crystal; symmetry; case; functional; remark; ⁹¹Zr dipolar hyperfine term T (A∥ = a_iso + 2T) [MHz]
monoclinic O₂Zr; P2₁/c, no. 14; complex of a Cl-for-O substitution and a Mg-for-Zr substitution, charge -2, spin 1/2, on the O site with 3 Zr at a mean 2.09 Å, about C1 symmetry, nucleus: Zr with 7 O at 2.07 to 2.27 Å, 3.18 Å from the atom with the most spin; hybrid DFT (HSE06); "hardly checked against measurements for such a metal; the orbital term is left out, and may be large; the isotropic part lacks core polarization"; -6.90
HfZrO4; Pc; C on O's site next to Ti on Hf's site, polar orthorhombic phase, Hf and Zr in alternate (001) planes, charge +1, spin 1/2, on the O site with 2 Hf and 1 Zr at a mean 2.11 Å, about C1 symmetry, nucleus: Zr with 6 O at 2.03 to 2.28 Å and 1 C at 2.59 Å, 2.59 Å from the atom with the most spin; DD-PBE0 on HSE06 geometries; "hardly checked against measurements for such a metal; this charge is never the stable one; the isotropic part lacks core polarization"; -9.59
O₄SiZr; I4₁/amd, no. 141; complex of a F-for-O substitution and a N-for-O substitution, charge +1, spin 1/2, about Cs symmetry, nucleus: Zr with 6 O at 2.05 to 2.25 Å, 1 N at 2.30 Å and 1 F at 2.34 Å, 2.3 Å from the atom with the most spin; r2SCAN on HSE06 geometries; "the isotropic part lacks core polarization; in a test radical the isotropic part was over 25% off the all-electron value"; 0.60